Zn₃Ni₂Si [Fd3̄m, no. 227] | r2SCAN | unscreened plasma frequency 4.9 eV | rms Fermi velocity 0.63 ×10⁶ m/s | spin-summed density of states at the Fermi energy 0.29 per eV per atom | Eliashberg coupling constant λ 0.28 | transport EPC parameter 0.29 | energy below which phonons contribute 50% of the transport coupling constant λtr 18 meV
SrMg2Au [Cmcm] | r2SCAN | unscreened plasma frequency 4.3 eV | rms Fermi velocity 0.60 ×10⁶ m/s | Allen–Dynes logarithmically averaged phonon energy 12 meV | ħω̄_2 17 meV | EPC constant λ × second moment of the phonon energy ⟨ω²⟩ 82 meV² | phonon energy at which the cumulative electron-phonon coupling λ(ω) reaches half its total 13 meV
Cu₇Mn [Fm3̄m, no. 225] | PBEsol | spin-resolved plasma frequency ωp (each spin) 3.2 eV | DOS at EF per spin channel 0.18 per eV per atom | electron–phonon coupling constant λ for each spin channel 0.14 | spin-resolved λtr (either spin channel) 0.15
BaZnIn2Sn [I4mm] | r2SCAN | unscreened plasma frequency 3.4 eV | rms Fermi velocity 0.76 ×10⁶ m/s | Allen–Dynes logarithmically averaged phonon energy 8.9 meV | ħω̄_2 11 meV | EPC constant λ × second moment of the phonon energy ⟨ω²⟩ 37 meV² | phonon energy at which the cumulative electron-phonon coupling λ(ω) reaches half its total 8.9 meV
Al₆AuSr [P4/mmm, no. 123] | r2SCAN | unscreened plasma frequency 4.4 eV | rms Fermi velocity 0.80 ×10⁶ m/s | spin-summed density of states at the Fermi energy 0.23 per eV per atom | Eliashberg coupling constant λ 0.29 | transport EPC parameter 0.29 | energy below which phonons contribute 50% of the transport coupling constant λtr 27 meV
SrNiGe2 [Cmcm] | r2SCAN | ħω_p,a 4.6 eV | b-axis plasma energy 3.3 eV | c-axis plasma frequency 5.4 eV
In₈NiY₂ [P4/mmm, no. 123] | r2SCAN | ħω_p,a 5.5 eV | c-axis plasma frequency 3.6 eV
TaIrGa [P-62m] | r2SCAN | unscreened plasma frequency 3.2 eV | rms Fermi velocity 0.42 ×10⁶ m/s | Allen–Dynes logarithmically averaged phonon energy 15 meV | ħω̄_2 16 meV | EPC constant λ × second moment of the phonon energy ⟨ω²⟩ 130 meV² | phonon energy at which the cumulative electron-phonon coupling λ(ω) reaches half its total 14 meV
GaZnEr [P6₃mc, no. 186] | r2SCAN | ħω_p,a 3.0 eV | c-axis plasma frequency 1.6 eV
HfSc₄N₄ [R3̄m, no. 166] | r2SCAN | unscreened plasma frequency 3.7 eV | rms Fermi velocity 0.42 ×10⁶ m/s | spin-summed density of states at the Fermi energy 0.37 per eV per atom | Eliashberg coupling constant λ 0.37 | transport EPC parameter 0.41 | energy below which phonons contribute 50% of the transport coupling constant λtr 39 meV
InSb₂Te₄ [R3̄m, no. 166] | r2SCAN | unscreened plasma frequency 2.5 eV | rms Fermi velocity 0.44 ×10⁶ m/s | spin-summed density of states at the Fermi energy 0.42 per eV per atom | Eliashberg coupling constant λ 1.33 | transport EPC parameter 1.38 | energy below which phonons contribute 50% of the transport coupling constant λtr 6.4 meV
LaAu2Si2 [I4/mmm] | PBEsol+SOC | unscreened plasma frequency 4.7 eV | rms Fermi velocity 0.76 ×10⁶ m/s | spin-summed density of states at the Fermi energy 0.28 per eV per atom | Eliashberg coupling constant λ 0.33 | transport EPC parameter 0.35 | energy below which phonons contribute 50% of the transport coupling constant λtr 8.9 meV
La₄Sb₃ [I4̄3d, no. 220] | PBEsol+SOC | unscreened plasma frequency 2.0 eV | rms Fermi velocity 0.20 ×10⁶ m/s | spin-summed density of states at the Fermi energy 1.17 per eV per atom | Eliashberg coupling constant λ 0.55 | transport EPC parameter 0.57 | energy below which phonons contribute 50% of the transport coupling constant λtr 9.9 meV
SnGaCa [P6₃/mmc, no. 194] | r2SCAN | ħω_p,a 1.6 eV | c-axis plasma frequency 1.9 eV
Zr₂Hf₂C₃ [C2/m, no. 12] | PBEsol+SOC | unscreened plasma frequency 3.6 eV | rms Fermi velocity 0.46 ×10⁶ m/s | spin-summed density of states at the Fermi energy 0.35 per eV per atom | Eliashberg coupling constant λ 0.30 | transport EPC parameter 0.32 | energy below which phonons contribute 50% of the transport coupling constant λtr 29 meV
RuLaSi₃ [I4mm, no. 107] | r2SCAN | ħω_p,a 3.9 eV | c-axis plasma frequency 5.0 eV
InTi₂N [P6₃/mmc, no. 194] | r2SCAN | unscreened plasma frequency 3.4 eV | rms Fermi velocity 0.34 ×10⁶ m/s | spin-summed density of states at the Fermi energy 0.54 per eV per atom | Eliashberg coupling constant λ 0.44 | transport EPC parameter 0.38 | energy below which phonons contribute 50% of the transport coupling constant λtr 30 meV
GeSbTe₃ [R3m, no. 160] | PBEsol+SOC | ħω_p,a 5.0 eV | c-axis plasma frequency 4.4 eV
Co₇W [P6̄m2, no. 187] | PBEsol | majority-spin plasma energy 2.0 eV | majority-spin electronic density of states N_↑(EF) 0.29 per eV per atom | λep for majority-spin carriers 0.16 | λtr (majority spin) 0.17 | plasma frequency of the minority-spin carriers 2.7 eV | minority-spin density of states at the Fermi level 0.67 per eV per atom
Al₂Ga₂Ca [I4/mmm, no. 139] | r2SCAN | unscreened plasma frequency 4.7 eV | rms Fermi velocity 0.73 ×10⁶ m/s | spin-summed density of states at the Fermi energy 0.31 per eV per atom | Eliashberg coupling constant λ 0.50 | transport EPC parameter 0.51 | energy below which phonons contribute 50% of the transport coupling constant λtr 13 meV
nickel digermanide [Cmce, no. 64] | r2SCAN | unscreened plasma frequency 5.3 eV | rms Fermi velocity 0.67 ×10⁶ m/s | spin-summed density of states at the Fermi energy 0.36 per eV per atom | Eliashberg coupling constant λ 0.41 | transport EPC parameter 0.42 | energy below which phonons contribute 50% of the transport coupling constant λtr 16 meV
KHg2-type Al₂Sr | r2SCAN | ħω_p,a 3.1 eV | b-axis plasma energy 1.8 eV | c-axis plasma frequency 2.1 eV
Au [Fm-3m] | PBEsol+SOC | unscreened plasma frequency 8.6 eV | rms Fermi velocity 1.27 ×10⁶ m/s | spin-summed density of states at the Fermi energy 0.30 per eV per atom | Eliashberg coupling constant λ 0.19 | transport EPC parameter 0.19 | energy below which phonons contribute 50% of the transport coupling constant λtr 9.0 meV [experiment: plasma energy 9 eV, electron–phonon coupling constant 0.13 (femtosecond pump-probe reflectivity)]
RuNiCaB₂ [I4̄m2, no. 119] | r2SCAN | unscreened plasma frequency 2.0 eV | rms Fermi velocity 0.39 ×10⁶ m/s | Allen–Dynes logarithmically averaged phonon energy 24 meV | ħω̄_2 36 meV | EPC constant λ × second moment of the phonon energy ⟨ω²⟩ 230 meV² | phonon energy at which the cumulative electron-phonon coupling λ(ω) reaches half its total 23 meV
AlIrRhY₂ [Imm2, no. 44] | PBEsol+SOC | unscreened plasma frequency 3.0 eV | rms Fermi velocity 0.37 ×10⁶ m/s | spin-summed density of states at the Fermi energy 0.50 per eV per atom | Eliashberg coupling constant λ 0.44 | transport EPC parameter 0.40 | energy below which phonons contribute 50% of the transport coupling constant λtr 14 meV
PdCoP [P4/nmm, no. 129] | r2SCAN | unscreened plasma frequency 2.5 eV | rms Fermi velocity 0.37 ×10⁶ m/s | spin-summed density of states at the Fermi energy 0.22 per eV per atom | Eliashberg coupling constant λ 0.13 | transport EPC parameter 0.14 | energy below which phonons contribute 50% of the transport coupling constant λtr 16 meV
Pt5TlSi [P4/mmm] | PBEsol+SOC | ħω_p,a 4.2 eV | c-axis plasma frequency 3.2 eV
SrAg2Si2 [I4/mmm] | r2SCAN | unscreened plasma frequency 5.4 eV | rms Fermi velocity 0.90 ×10⁶ m/s | spin-summed density of states at the Fermi energy 0.28 per eV per atom | Eliashberg coupling constant λ 0.26 | transport EPC parameter 0.26 | energy below which phonons contribute 50% of the transport coupling constant λtr 16 meV
Al₃CuNd [I4mm, no. 107] | r2SCAN | unscreened plasma frequency 4.6 eV | rms Fermi velocity 0.80 ×10⁶ m/s | spin-summed density of states at the Fermi energy 0.24 per eV per atom | Eliashberg coupling constant λ 0.21 | transport EPC parameter 0.22 | energy below which phonons contribute 50% of the transport coupling constant λtr 16 meV
Zn₂Er [Imma, no. 74] | r2SCAN | unscreened plasma frequency 4.4 eV | rms Fermi velocity 0.55 ×10⁶ m/s | spin-summed density of states at the Fermi energy 0.47 per eV per atom | Eliashberg coupling constant λ 0.43 | transport EPC parameter 0.46 | energy below which phonons contribute 50% of the transport coupling constant λtr 11 meV
CaCoIrSi2 [I-4m2] | PBEsol+SOC | ħω_p,a 3.8 eV | c-axis plasma frequency 4.8 eV
ZrPtAl [P-62m] | r2SCAN | unscreened plasma frequency 3.3 eV | rms Fermi velocity 0.35 ×10⁶ m/s | Allen–Dynes logarithmically averaged phonon energy 13 meV | ħω̄_2 16 meV | EPC constant λ × second moment of the phonon energy ⟨ω²⟩ 150 meV² | phonon energy at which the cumulative electron-phonon coupling λ(ω) reaches half its total 13 meV